DFT results

crystal; space group; case; method; mean distance to the nearest neighbour [Å]; distance between the film's outermost nuclei [Å]; shortest distance between two atoms [Å]
TiHfCN(110); P4/mmm; t_film = 11.1 Å; PBE; 2.142; 8.945; 2.022